First-principles data

compound & space group & case & method & ionization potential [eV] \\
\hline
MgCd2O3 & P-3m1, #164 & (10-10)-oriented surface, 5.6 Å thick film & GGA-PBE & 5.55 \\